Calculated properties

restructured form of amorphous Al₂O₃ with F, one impact of a neutral 15 eV Ar atom, normal incidence, aimed 0.1 Å from the highest atom (F), path passing 0.07 Å from F 1.3 Å above the top and 0.98 Å from Al at the top, slab at 0 K, depth below the host's highest atom (negative above) by r2SCAN molecular dynamics (remark: one trajectory, not a mean; a learned potential made the glass) => distance from the projectile to its nearest atom (at 105.2 fs) 3.08 Å, distance from the projectile to its nearest atom (at 147.1 fs) 2.91 Å, distance from the projectile to its nearest atom (at 188.8 fs) 2.70 Å, distance from the projectile to its nearest atom (at 229.9 fs) 3.06 Å, distance from the projectile to its nearest atom (at 313.9 fs) 3.43 Å, distance from the projectile to its nearest atom (at 355.9 fs) 3.60 Å
surface-fluorinated monoclinic HfO₂(-111) (F areal density 18.3 nm⁻²), one impact of a neutral 25 eV Ar atom, 30° off-normal incidence, trajectory 1.02 Å from F sitting 1.2 Å above the top and 1.97 Å from F sitting 1.0 Å above the top, 0 K substrate, depths referenced to the uppermost host atom, positive downward, negative above it by r2SCAN molecular dynamics (remark: one trajectory, not a mean) => distance from the projectile to its nearest atom (at 1.2 fs) 3.27 Å, distance from the projectile to its nearest atom (at 7.1 fs) 2.93 Å, distance from the projectile to its nearest atom (at 13 fs) 2.69 Å, distance from the projectile to its nearest atom (at 18.9 fs) 2.12 Å, distance from the projectile to its nearest atom (at 25 fs) 1.73 Å, distance from the projectile to its nearest atom (at 27.5 fs) 1.69 Å
Si(100)-(2×1) with OH- and H-capped dimer ends, the OH ends all on one side of the row, one impact of a neutral 25 eV Ar atom, normal incidence (θ = 0°), target point 0.1 Å from the highest Si atom, passing 0.97 Å from H 2.0 Å above the top and 0.73 Å from O 1.5 Å above the top, slab held at 0 K, depth below the uppermost host atom (negative values above it) by r2SCAN molecular dynamics (remark: one trajectory, not a mean) => distance from the projectile to its nearest atom (at 1.2 fs) 2.98 Å, distance from the projectile to its nearest atom (at 7.1 fs) 2.38 Å, distance from the projectile to its nearest atom (at 13 fs) 1.87 Å, distance from the projectile to its nearest atom (at 20.3 fs) 1.71 Å, distance from the projectile to its nearest atom (at 21.4 fs) 1.70 Å, distance from the projectile to its nearest atom (at 29.2 fs) 2.13 Å
clean Ru(0001), one impact of a neutral 5 eV Cl atom, perpendicular incidence, nominal impact point 0.1 Å from the topmost Ru, incidence axis 0.10 Å from Ru in the top layer and 1.48 Å from Ru 2.0 Å below that layer, T_s = 0 K, depth zero at the host's topmost atom and increasing into the bulk by r2SCAN molecular dynamics (remark: one trajectory, not a mean) => distance from the projectile to its nearest atom (at 1.3 fs) 3.42 Å, distance from the projectile to its nearest atom (at 11.4 fs) 2.78 Å, distance from the projectile to its nearest atom (at 20.8 fs) 2.14 Å, distance from the projectile to its nearest atom (at 32.2 fs) 1.66 Å, distance from the projectile to its nearest atom (at 38.4 fs) 1.89 Å, distance from the projectile to its nearest atom (at 55.9 fs) 2.98 Å